1. Ag6InF12 [R-3]: r²SCAN average Bader volume of Ag 17.4 Å^3, average Bader volume of In 11.2 Å^3, average Bader volume of F 13.8 Å^3
2. CuTe3 [R-3m]: r²SCAN+rVV10 average Bader volume of Cu 13.8 Å^3, average Bader volume of Te 28.8 Å^3